First-principles data

orthorhombic PdSnYb; DFT (r2SCAN); unscreened plasma energy of free electrons: 3.10 eV; least unscreened plasma energy over polarisations: 2.68 eV; lowest plasmon: 13.18 eV; plasmonic quality −ε1/ε2 at 633 nm: 0.18; sunlight absorbed by an opaque piece: 42 %; daylight through a 10 nm film: 34 %
Na$_{4}$O$_{4}$Pt in C2/m, No. 12; DFT (r2SCAN); mean Bader charge (Na): 0.86 e; mean Bader charge (Pt): 1.12 e; mean Bader charge (O): -1.14 e
Ba$_{2}$Ga$_{4}$Pd$_{5}$ in Fmmm, No. 69; DFT (r2SCAN); colour CIELAB (L*): 80; colour CIELAB (a*): -2; colour CIELAB (b*): 17; colour CIELAB (C*): 17
Ca$_{4}$Ga$_{3}$Sn in Pmm2, No. 25; DFT (r2SCAN); states at Fermi level with spin-orbit coupling: 0.51 per eV per atom